With r2SCAN + T-matrix and Boltzmann transport, we obtain for Hf on the Si site in 4H-silicon carbide in P6_3mc (4H polytype, quasi-cubic (k) Si site, neutral, averaged over directions) (remark: this method missed its lab check) a κ_lat(300 K) at a defect concentration of 1×10¹⁷ cm⁻³ of 422 W/(m K), a lattice thermal conductivity κL (300 K, 1e18 defects/cm³) of 387 W/(m K), a κ_lat(300 K) at a defect concentration of 1×10¹⁹ cm⁻³ of 289 W/(m K) and a lattice thermal conductivity κL (300 K, 1e20 defects/cm³) of 134 W/(m K).